{"compound": "LiBeN", "space_group": "P21/c", "method": "DFT-r2SCAN", "specific heat cv at 298 K [J g⁻¹ K⁻¹]": 1.48}
{"compound": "Cu2MnSiTe4", "space_group": "I-42m", "method": "r²SCAN+rVV10", "frequency-pressure slope of the highest phonon mode [cm-1/GPa]": 6.7, "mode Grüneisen parameter of the highest-frequency phonon": 1.08, "minimum mode Grüneisen parameter γ_min (ω ≥ 50 cm-1)": -0.3, "B0 [GPa]": 57}
{"compound": "Sc4In2O9", "space_group": "P-3c1", "system": "electrons", "method": "HSE06 + spin-orbit coupling", "thermopower at 600 K for a doping level of 1e+18 cm⁻³ [uV/K]": -494, "thermopower at 600 K for a doping level of 1e+19 cm⁻³ [uV/K]": -298, "thermopower at 600 K for a doping level of 1e+20 cm⁻³ [uV/K]": -127, "thermopower at 600 K for a doping level of 1e+21 cm⁻³ [uV/K]": -44}
{"compound": "ZnO2", "space_group": "Pa-3", "system": "holes", "method": "HSE06 + spin-orbit coupling", "largest ratio of power factor to scattering time at 300 K [×10¹⁰ W/(m K² s)]": 17, "largest ratio of power factor to scattering time at 600 K [×10¹⁰ W/(m K² s)]": 50, "largest ratio of power factor to scattering time at 900 K [×10¹⁰ W/(m K² s)]": 87}